DFT results

Formula & Space group & System & Theory & net μ$_{spin}$ per cell [Bohr magnetons] & Maximum site-projected spin moment [Bohr magnetons] \\
\hline
Y$_{6}$TaNbO$_{14}$ & C2/m, no. 12 & neutral Nb$_{i}$ center, 44-atom cell & PBEsol & 1 & 0.362 \\